Ge₁ on H-passivated diamond(111) (one H per top C atom) was studied in transition-state theory on HSE06//r²SCAN+rVV10 with r²SCAN+rVV10's prefactor (remark: the same calculation in r2SCAN+rVV10 missed its lab check on barriers; only a scale, as the barrier is under 3 kT), where its rate per path of hopping in the easiest direction (25 °C) equals 2.5e+11 s⁻¹, its rate per path of hopping in the easiest direction (100 °C) equals 3.4e+11 s⁻¹, its rate per path of hopping in the easiest direction (250 °C) equals 4.9e+11 s⁻¹ and its rate per path of hopping in the easiest direction (400 °C) equals 6e+11 s⁻¹. Zr(C3H3O4)(OH)(H2O)4²⁺ (aq) (pentagonal bipyramidal, singlet, ligand bound by 2 carboxyl O, protonated at carboxyl O; ligand, in any protonation state: malonate) was studied in ωB97M-V/SMD//B3LYP-D4 with no outer waters, where its HOMO energy equals -10.788 eV, its LUMO energy (may be a diffuse state) equals 0.357 eV, its continuum solvation energy equals -978.3 kJ/mol and its dipole moment (about the center of mass) equals 21.74 D.